m-HfO2, N_O-Ta_Hf associate, on the O site with 4 Hf neighbours at a mean 2.20 Å, net spin 0 μB at charge 0 and 1 μB at charge -1 | r2SCAN meta-GGA (remark: the host also self-traps holes; such energies were too low in their lab check) | vertical photoluminescence energy for hole capture at charge -1: 3.56 eV